Computed values

ordered MgS0.2Se0.2Te0.6 in R3m, rhombohedral, uniaxial [0001] strain of -1.6%; DFT (PBEsol); energy relative to the unstrained cell: 1.212 meV/atom; uniaxial stress, positive in tension: -0.813 GPa
As5P3 in P3m1, trigonal, uniaxial [11-20] strain of +3%; N12; density of states within about 0.2 eV of the Fermi level: 0.134 states/eV per atom
RhPt2Zn in Cmmm, orthorhombic, -4.5% biaxial (001) strain at constant perpendicular cell length; PET-OMat-S (machine-learned potential) (remark: without LO-TO splitting); highest zone-center phonon: 278 cm⁻¹
CrCuTe4 in P2/m, monoclinic, ε_biax = +1.5% in the (100) plane; HSE06 hybrid DFT; density of states within about 0.2 eV of the Fermi level: 0.176 states/eV per atom; spin polarisation near the Fermi level: 36.32 %; largest spin moment on one atom: 3.434 μB; energy relative to the unstrained cell: 2.995 meV/atom; mean in-plane stress, positive in tension: 1.172 GPa
ZrAlB4 in Pmma, orthorhombic, 2/2 superlattice; PET-MAD-S 1.6 (machine-learned potential); shear modulus (Hill average): 127.7 GPa; Young's modulus (Hill average): 307.2 GPa; Poisson's ratio (Hill average): 0.203; longitudinal speed of sound in a polycrystal: 8.621 km/s; transverse speed of sound in a polycrystal: 5.261 km/s; elastic Debye temperature: 811.4 K
Ba4OSe3 in R-3m; DFT-LDA; formation energy: -2.2 eV per atom
LuTiSi in P4/nmm, tetragonal; r2SCAN+SOC; density of states within about 0.2 eV of the Fermi level: 0.800 states/eV per atom
Hf3TiO8 in Immm; DFT (PBEsol) (remark: doubtful: two programs disagree under PBEsol); static dielectric constant: 58
NiAsSe in Pmn2_1, orthorhombic; HSE06 hybrid DFT; formation energy: -0.3 eV per atom
MnFe2Co3 in P4/mmm, tetragonal, ε_biax = -1.2% in the (110) plane; r2SCAN meta-GGA (remark: without LO-TO splitting); highest zone-center phonon: 335 cm⁻¹
Sn5Ge4C3 in Cm, monoclinic; HSEsol; theoretical band gap: 0.0 eV
Mg4Au4Al3Ga in P-43m; PET-OMAD-S (machine-learned potential); transverse speed of sound in a polycrystal: 1.841 km/s; elastic Debye temperature: 228.3 K